| compound | system | theory | remark | result |
|---|---|---|---|---|
| SrRuO$_3$/t-PbTiO$_3$ (P4mm)/SrRuO$_3$ (001) junction with SrO-terminated electrodes at zero bias (short circuit) | 17 cation planes thick, ending in TiO2, cubic perovskite SrRuO3 strained to fit the film, abrupt single-domain model, with Zr in place of all the outermost cations at its top interface, at the top electrode | r2SCAN+rVV10 | this method missed its lab check; sensitive to spin; a band edge is near the Fermi level in r2SCAN+rVV10, so carriers may spill into the film; carriers spilled into the film in r2SCAN+rVV10, so barriers and fields reflect a pinned band edge, not the interface; includes any change in the interface's bonding | change in the electron barrier on polarization switching (pointing away from the electrode minus toward it) 0.73 eV; change in the electron barrier on polarization switching (pointing away from the electrode minus toward it, scaled to a thick film) 1.06 eV; effective screening length 0.051 Å |
| zero-bias MIM junction of FE Hf$_{0.5}$Zr$_{0.5}$O$_2$(111) (Pca2_1) with Ru(0001) on both sides | 6 cation planes thick, ordered alloy, hcp Ru strained to fit the film, abrupt single-domain model, polarization counted from cubic fluorite, with 1/2 H added for each outermost cation at its top interface, at the top electrode | PBEsol with a finer k-mesh on r2SCAN+rVV10 geometries | the same calculation in r2SCAN+rVV10 missed its lab check; includes any change in the interface's bonding | change in the electron barrier on polarization switching (pointing away from the electrode minus toward it) -0.05 eV |